As2Sn2Te5 [P-3m1], (0001)-plane biaxial strain: -1.5% by rev-vdW-DF2 → volume per atom 29.4 Å3/atom
Fe10InSn [C2/m] by mBEEF → density of states within about 0.4 eV of the Fermi energy 0.679 states/eV per atom, spin polarization around the Fermi energy -47.45 %, highest spin magnetic moment among all atomic sites 2.801 Bohr magnetons
C2ClNO [P-1], 1 GPa by r²SCAN+D3(BJ) (remark: doubtful) → hole effective mass (harmonic mean over directions) 3.919 m₀
CdHgSe4Zn2 [I-4] by PBEsol → CBM effective mass 0.04 m₀
TlUF6 [R-3] by PBEsol (remark: doubtful) → aggregate compressional wave velocity V_P 1.836 km/s, polycrystalline shear wave velocity 1.004 km/s, Debye temperature (elastic) 127.9 K
MnP-type PW, ε = +1.5% along [010], all other strain components zero by PET-OMAD-S (machine-learned potential) → strain-induced change in total energy 3.114 meV/atom, σ_uniaxial (tensile > 0) 4.490 GPa
F4Nb3O8V [Pmm2], lattice parameters set to TaNb3O8F4 values by PBEsol → calculated direct band gap 1.556 eV
CaV4O10 [Pmm2], spins alternating (100) planes by HSE06 → magnetic moment per atom 0.13 μB/atom
PtRuTa2 [Cmmm], -0.8% uniaxial strain parallel to [001] by MACE-MPA-0 (machine-learned potential) (remark: doubtful) → volume per atom 16.2 Å3/atom
LaIrPdSb2 [P4/nmm] by PBEsol → density of states within about 0.2 eV of the Fermi energy 0.406 states/eV per atom
SrSbS4 [P-1], -1.5% biaxial strain in the (001) plane by MACE-MPA-0 (machine-learned potential) → strain-induced change in total energy 1.097 meV/atom, average in-plane normal stress (+ tensile, − compressive) -0.447 GPa
CH3N3O2Se [P-1], 4 GPa by rVV10 → volume per atom 10.2 Å3/atom
cubic NaNbO3 by PBEsol (remark: doubtful) → hole effective mass (harmonic mean over directions) 1.593 m₀
spinel Al2CdO4 [Fd-3m], 4 GPa by PBEsol → bulk modulus B_0 205 GPa
Co2W [C2/m], 6 GPa by HSE06 → volume per atom 11.5 Å3/atom
Cu2O6ScTa [R3] by r2SCAN → density of states within about 0.2 eV of the Fermi energy 0.720 states/eV per atom, spin polarization around the Fermi energy -6.30 %, highest spin magnetic moment among all atomic sites 0.638 Bohr magnetons
LaMnSb2 [P4/nmm] by HSE06 → magnetic moment per atom 0.03 μB/atom
GeV5 [Cmmm], (100)-plane biaxial strain: -0.75% by r2SCAN → a 4.164 Å, lattice parameter b 12.23 Å, lattice constant c 3.123 Å, volumetric mass density 6.837 g cm⁻³, average nearest-neighbor distance ⟨d_NN⟩ 2.544 Å, shortest V–neighbor distance in the first coordination shell 2.514 Å
C7H6N4O [P-1] by rVV10 → E_f 0.04 eV per atom
MgPbSSe [Cm] by MACE-MPA-0 (machine-learned potential) (remark: without LO-TO splitting) → top zone-centre optical mode 249 cm⁻¹
Co5Ta3 [Cmmm] by HSE06 → calculated energy gap 0.00 eV
IrCo5 [P-62m], +3.6% shear strain between [1-100] and [0001] by optB88-vdW+SOC → magnetic moment per atom 1.24 μB/atom
ScGeBiTe4, sheet, +0.75% biaxial strain in its plane by HSEsol (remark: doubtful) → electron affinity 5.05 eV
MoNbRu4 [C2/m] by r2SCAN → density of states within about 0.2 eV of the Fermi energy 1.142 states/eV per atom, modulus of rigidity (Hill average) 82.92 GPa, Young's modulus (Voigt–Reuss–Hill average) 225.9 GPa, VRH Poisson's ratio 0.362, aggregate compressional wave velocity V_P 5.886 km/s, polycrystalline shear wave velocity 2.736 km/s